First-principles data

At the PBEsol on HSE06 geometries level, a Na substitutional on Ga (NaGa) in wurtzite GaN in P63mc (charge -1, spin 1/2, about Cs symmetry, nucleus: Ga with 4 N at 1.87 to 1.98 Å, 3.96 Å from the atom with the most spin, mean of 2 alike) (remark: the isotropic part lacks core polarization) shows an isotropic hyperfine parameter a(⁶⁹Ga) of -13.3 MHz and an anisotropic part (A∥ − a_iso)/2 of the ⁶⁹Ga hyperfine interaction of 0.15 MHz.